First-principles data

As2Ge (space group C2/m, No. 12) | RPA@r²SCAN (remark: doubtful: it includes the strain energy of another functional's geometry) | energy of mixing from Ge and As in the R-3m structure: -40.82 meV/atom
As5Ge (space group C2/m, No. 12) | RPA@r²SCAN (remark: doubtful: it includes the strain energy of another functional's geometry) | energy of mixing from Ge and As in the R-3m structure: -27.25 meV/atom
AsGe5 (space group C2/m, No. 12) | DFT-HSE06 (remark: doubtful: the cell and its end members may not have kept one structure) | energy of mixing from Ge and As in the R-3m structure: -22.05 meV/atom